Computed values

We ran revPBE+D3(BJ) on InAlAsBi (Pm) (remark: without LO-TO splitting) and found that its highest-frequency Γ mode without LO–TO splitting is 332 cm^-1. When Ni2Cu3Al (Pm, #6) (-1.2% biaxial strain in the (001) plane) is calculated with EAM (force field), the mean atomic volume is 12.0 Å³ per atom. When LiAg3Cl4 (C2/m, #12) (+3% biaxial strain in the (001) plane) is calculated with GGA-PBE, the first-shell Li bond distance (max.) is 2.729 Å and the strain perpendicular to the (001) plane is -3.582 %. When ordered Ba0.5Sr0.5TiO3 (P4/mmm, #123) (+4.5% shear strain between [110] and [001]) is calculated with GLLB-SC, the theoretical electronic band gap is 3.61 eV. As measured, Ba0.5Sr0.5TiO3 (alloy, Pm-3m) has an optical gap of 3.96 eV (film). When a sheet of ScSbS3 is calculated with GGA-PBEsol (remark: doubtful), the E_vac − E_CBM is 5.25 eV. We ran RPBE on GaAlCO (P3m1, #156) (at 15 GPa) (remark: doubtful: the average over energy may be far from the value at the Fermi level itself, and can even change the other way) and found that its electronic DOS in a window of about ±0.2 eV centered on the Fermi energy is 0.100 states/eV per atom. When CSi4 (R-3m, #166) is calculated with RPBE, the mean atomic volume is 16.6 Å³ per atom. When LaYTa2O8 (C2) (+1.5% biaxial strain in the (001) plane, other dimensions held) is calculated with GGA-PBE, the theoretical direct band gap is 4.292 eV. When MnFe7 (Cmmm, #65) (+0.5% biaxial strain in the (010) plane) is calculated with GGA-PBEsol, the magnetic moment is 1.96 μB/atom. We ran GGA-PBE on ordered AlP0.5Sb0.5 (R3m, #160) and found that its average electron effective mass is 0.15 m0. When CuTlO2 (R-3m) is calculated with r2SCAN meta-GGA (remark: doubtful), the electronic DOS in a window of about ±0.2 eV centered on the Fermi energy is 0.208 states/eV per atom. When Cr3Fe3Ge2 (Amm2, #38) (+4.5% shear strain between [100] and [010]) is calculated with GGA-PBEsol, the ⟨dNN⟩ is 2.463 Å, the d_min(Cr–first shell) is 2.434 Å and the first-shell Cr bond distance (max.) is 2.662 Å. When BaSnZr2O6 (Pmm2) is calculated with GGA-PBEsol, the average electron effective mass is 0.77 m0. When a 2D sheet of ZrSnSe2Te2 (+3% biaxial strain in its plane) is calculated with GGA-PBEsol, the electronic DOS in a window of about ±0.2 eV centered on the Fermi energy is 0.292 states/eV per atom, the E(ε) − E(0) is 15.35 meV atom⁻¹ and the avg. in-plane σ2D (tension > 0) is 1.764 N/m. When ScGa2Al3N6 (P3m1) is calculated with MACE-MPA-0 (machine-learned potential), the E_f is -1.12 eV atom⁻¹. When RbVCrO6 (Imma) is calculated with vdW-DF-C09 (remark: doubtful: it includes the strain energy of another functional's geometry), the E_f is -2.20 eV atom⁻¹. We ran GGA-PBEsol on GaAl2P3 (I-4m2, #119) and found that its E_f is -0.52 eV atom⁻¹. We ran r2SCAN meta-GGA on Fe3CoB4 (Pm) (+1% uniaxial strain along [001]) and found that its mean atomic volume is 8.0 Å³ per atom. When hexagonal K3Sb is calculated with DFT-LDA (remark: doubtful), the mh* (harmonic average over directions) is 1.255 m0. When CuCrTe2 (P-4m2, #115) is calculated with SevenNet-0 (machine-learned potential) (remark: without LO-TO splitting), the highest-frequency Γ mode without LO–TO splitting is 203 cm^-1. We ran rSCAN on layered hexagonal AlN and found that its theoretical electronic band gap is 4.06 eV. As measured, AlN (hexagonal, P63mc) has a band gap of 6.28 eV (0 K). We ran GGA-PBE on NiAs-type RhBi and found that its electronic DOS in a window of about ±0.2 eV centered on the Fermi energy is 0.601 states/eV per atom and its mean magnitude of the group velocity on the Fermi surface is 6.399 10⁵ m/s. When CuAu-ordered GaSb0.5As0.5 (-0.8% biaxial strain in the (110) plane) is calculated with MACE-MPA-0 (machine-learned potential), the E(ε) − E(0) is 0.745 meV atom⁻¹ and the average in-plane normal stress (+ tensile, − compressive) is -0.566 GPa. We ran GFN1-xTB (tight binding) on α-Sn (Fd-3m) (+1.6% uniaxial strain along [001], other dimensions held) and found that its E(ε) − E(0) is 2.083 meV atom⁻¹ and its σ (uniaxial, tension positive) is 1.183 GPa.